formula; space group; theory; result
CeZr2O6; Pca21; r²SCAN, for one domain at 0 K; size of the longitudinal piezoelectric coefficient d along c 0.7 pC/N
wurtz-stannite CdLi2S4Si; -; r²SCAN, for one domain at 0 K; size of the longitudinal piezoelectric coefficient d along c 6.8 pC/N
orthorhombic NaOH·H2O; Pna21; r²SCAN, for one domain at 0 K; size of the longitudinal piezoelectric coefficient d along c 12.4 pC/N
tetragonal O2Zr; -; a symmetry test for piezoelectricity; "size of the longitudinal piezoelectric coefficient d along c 0.0 pC/N; largest coupling of a longitudinal thickness vibration 0.0 %; largest longitudinal piezoelectric strain coefficient 0.0 pC/N; largest longitudinal piezoelectric stress coefficient 0.00 C/m²; largest transverse coefficient e31,f of a clamped film 0.00 C/m²; largest longitudinal piezoelectric voltage coefficient 0 mV m/N"
K3(CO3)F; R3m; r²SCAN, for one domain at 0 K; size of the longitudinal piezoelectric coefficient d along c 16.3 pC/N
rhombohedral Ca3NP; R-3c; a symmetry test for piezoelectricity; "size of the longitudinal piezoelectric coefficient d along c 0.0 pC/N; largest coupling k² of a plate's longitudinal thickness vibration 0.0 %; largest longitudinal piezoelectric strain coefficient d 0.0 pC/N; largest longitudinal piezoelectric stress coefficient 0.00 C/m²; largest longitudinal piezoelectric voltage coefficient g 0 mV m/N; hydrostatic piezoelectric coefficient 0.0 pC/N"
orthorhombic Li2S3Si; Cmc21; r²SCAN, for one domain at 0 K; size of the longitudinal piezoelectric coefficient d along c 6.6 pC/N
O-form O5P2; -; r²SCAN, for one domain at 0 K; size of the longitudinal piezoelectric coefficient d along c 11.2 pC/N
orthorhombic BeH4Li2; Pmn21; r²SCAN, for one domain at 0 K; size of the longitudinal piezoelectric coefficient d along c 21.0 pC/N
orthorhombic KO13P4Ta; P212121; r²SCAN, for one domain at 0 K; size of the longitudinal piezoelectric coefficient d along c 0.0 pC/N
cubic MgS; F-43m; r²SCAN+rVV10, for one domain at 0 K; size of the longitudinal piezoelectric coefficient d along c 0.0 pC/N
orthorhombic CNNaS; Pmn21; r²SCAN, for one domain at 0 K; size of the longitudinal piezoelectric coefficient d along c 1.1 pC/N
tetragonal HgNa2S4Sn; I-42m; r²SCAN, for one domain at 0 K; size of the longitudinal piezoelectric coefficient d along c 0.0 pC/N
hexagonal LiS7SiSm3; P63; r²SCAN+rVV10, for one domain at 0 K; size of the longitudinal piezoelectric coefficient d along c 20.8 pC/N
trigonal CaLiN2Y; P3m1; r²SCAN+rVV10, for one domain at 0 K; size of the longitudinal piezoelectric coefficient d along c 13.7 pC/N
orthorhombic O3RaSi; Cmc21; r²SCAN, for one domain at 0 K; size of the longitudinal piezoelectric coefficient d along c 1.5 pC/N
rhombohedral Li5Nb5O24W3; R3; r²SCAN, for one domain at 0 K; size of the longitudinal piezoelectric coefficient d along c 9.3 pC/N
beta-CCuNS; P63mc; r²SCAN, for one domain at 0 K; size of the longitudinal piezoelectric coefficient d along c 0.2 pC/N
trigonal FHLi2; P3m1; r²SCAN, for one domain at 0 K; size of the longitudinal piezoelectric coefficient d along c 39.3 pC/N